First-principles data

zinc-blende BN, ε_biax = -1% in the (001) plane
functional: PBE+D4
energy relative to the unstrained cell: 3.524 meV/atom
mean in-plane stress, positive in tension: -9.316 GPa